interstitial O in amorphous InGaZnO4 of low density (5.53 g/cm³), at a site where it rests at charge 0 as a peroxide ion, with O bonded to Zn at 1.89 Å, In at 2.10 Å, and O bonded to Ga at 1.88 Å, Zn at 2.13 Å, Fermi level at the conduction band minimum, against ½O2 / DFT-r2SCAN (remark: a learned potential made the glass; not checked against measurements, and a related check on crystals missed; one site in one model) / formation energy in charge state 0: 1.00 eV